compound  symmetry  case  theory  N↑ − N↓ in the atom's Voronoi cell [electrons]
4H-SiC  P63mc  (Mg(Si)–V(C)) defect complex, 4H polytype, charge +1, spin 1/2, on the hexagonal site of Si and the quasi-cubic site of C, about C1 symmetry, nucleus: C with 4 Si at 1.88 to 1.89 Å, 2.91 Å from the atom with the most spin, the 3rd highest in isotropic coupling's size of 3 such  r2SCAN on HSE06 geometries  0.055